r2SCAN+U run on NiGeO2 (space group P1) finished: density = 5.40 g/cm³